Calculated properties

r2SCAN+U predicts that the potassium cerium titanium oxide KCeTiO$_4$ in #129 has a 3d orbital population per Ti atom (occupied states) of 2.0, a DOS-weighted average of E − E$_{VBM}$ over occupied Ti 3d states of -5.60 eV, a 2p orbital population per O atom (occupied states) of 4.9 and a DOS-weighted average of E − E$_{VBM}$ over occupied O 2p states of -4.60 eV.

r2SCAN+rVV10 gives BiSb$_3$Te$_3$S$_3$ in #8 a 5s orbital population per Te atom (occupied states) of 1.9, a DOS-weighted average of E − E$_{VBM}$ over occupied Te 5s states of -11.17 eV, a 5p orbital population per Te atom (occupied states) of 4.2, a DOS-weighted average of E − E$_{VBM}$ over occupied Te 5p states of -2.68 eV, a 3p orbital population per S atom (occupied states) of 4.6 and a DOS-weighted average of E − E$_{VBM}$ over occupied S 3p states of -3.28 eV.